DFT results

Calculations on a Mg-for-Si substitution next to a N-for-O substitution in quartz (O₂Si) (space group P3₂21) (charge +1, spin 1, about C1 symmetry, nucleus: O with 2 Si at 1.60 to 1.64 Å, 2.82 Å from the atom with the most spin) with r2SCAN on HSE06 geometries yield a quadrupole coupling eQVzz/h of ¹⁷O of -5.93 MHz and a net spin on the atom (in its Voronoi cell) of 0.009 electrons.